First-principles data

romarchite (SnO), Na at the Sn position (NaSn), charge -1, atom: Sn with 4 O at 2.16 to 2.28 Å, 3.4 Å from the defect | r2SCAN ΔSCF (remark: such values missed their lab check, which had only other elements) | E_B(Sn 3d) − E_B(Sn 3d, perfect crystal): -0.37 eV | initial-state contribution to the Sn 3d core-level shift relative to the perfect crystal: -0.37 eV | final-state term of the Sn 3d CLS (referenced to the defect-free bulk): 0.00 eV
C [Fd-3m], Mg–Sn complex (MgC–SnC), charge -2, atom: Sn with 6 C at 1.98 to 2.35 Å and 1 Mg at 2.29 Å, part of the defect | HSE06 ΔSCF on r2SCAN geometries (remark: such values missed their lab check, which had only other elements; one k-point can split like atoms by about 0.3 eV) | Sn 3d binding energy minus that of tin substituting for carbon in charge state 0: -2.26 eV
CuAu-I ordered InGaAs2 [P-4m2], Sn on In's site next to a vacancy of As, In and Ga in alternate (001) planes (the real alloy is mostly random), charge 0, atom: Sn with 3 As at 2.66 to 2.73 Å and 1 In at 3.23 Å, part of the defect | r2SCAN ΔSCF (remark: such values missed their lab check, which had only other elements; one k-point can split like atoms by about 0.3 eV) | Sn 3d binding energy minus that of tin substituting for indium in charge state +1: -1.00 eV | initial-state component of the Sn 3d XPS chemical shift, referenced to tin substituting for indium in the +1 charge state: -0.96 eV | final-state contribution to the Sn 3d core-level shift relative to Sn on the In site in charge state +1: -0.04 eV